First-principles data

Task: estimate the PET-OMat-S (machine-learned potential) result for MnRhB₂P₂ in Pm.
Answer: volume 11.1 Å³ per atom